First-principles data

According to OFR2, Ni5Sn (space group Cmmm, No. 65) (remark: doubtful: it includes the strain energy of another functional's geometry) has a heat of formation of -0.07 eV per atom. At the PBEsol level, CsLuCl2Br2 (space group R3m, No. 160) (at 1 GPa) shows a cell volume per atom of 31.2 Å³/atom. At the PBEsol level, Mn2N (space group Pnnm, No. 58) shows a heat of formation of -0.43 eV per atom. At the LDA level, CSe2 (space group Cmce, No. 64) (at 0.5 GPa) (remark: doubtful: it relaxed to a cell whose proportions differ from the given one's by over 8%) shows a compression modulus of 16 GPa. At the HSEsol level, AuCuZn2 (space group Pmmn, No. 59) (-0.8% biaxial strain in the (001) plane) shows an electronic DOS in a window of about ±0.2 eV centered on the Fermi energy of 0.202 states/eV per atom. According to r2SCAN, CaV2O6 (space group C2/m) (-1% uniaxial strain along [010]) (remark: doubtful) has an effective mass of electrons of 5.91 m₀. According to SevenNet-l3i5 (machine-learned potential), CeTeF (space group P63/mmc, No. 194) has a Hill shear modulus of 31.26 GPa, a Young's modulus (Voigt–Reuss–Hill average) of 77.95 GPa, an elastic constant C11 of 108.3 GPa, an elastic constant C12 of 49.30 GPa, an elastic constant C13 of 23.45 GPa and an elastic constant C33 of 71.59 GPa. According to PBEsol, Co2CuIn (space group P4/mmm, No. 123) (remark: doubtful: it relaxed to a cell whose proportions differ from the given one's by over 8%) has a lowest Γ-point phonon frequency excluding acoustic modes (imaginary reported as negative) of 75.86 cm⁻¹, an optical reflectivity at a wavelength of 589 nm of 57.21 %, a refractive index at 589 nm of 2.208, an Im(ñ) at 589 nm of 3.217, a refractive index at 193 nm of 1.292 and an Im(ñ) at 193 nm of 2.010. At the PBEsol+SOC level, ReFeRhGe (space group F-43m, No. 216) shows a magnetic moment of 0.64 μB per atom. According to r2SCAN, ilmenite-type MgGeO3 (space group R-3) (-1.5% uniaxial strain along [1-100], other dimensions held) (remark: doubtful) has a harmonic mean of the directional hole effective masses of 1.604 m₀. At the rev-vdW-DF2 level, AlBNP (space group C2/m, No. 12) (on the lattice of GaBNP) shows a harmonic mean of the directional hole effective masses of 0.556 m₀. At the PBEsol level, SnSe2 (space group Fd-3m, No. 227) (on the lattice of SnS2) shows an electronic DOS in a window of about ±0.4 eV centered on the Fermi energy of 0.309 states/eV per atom.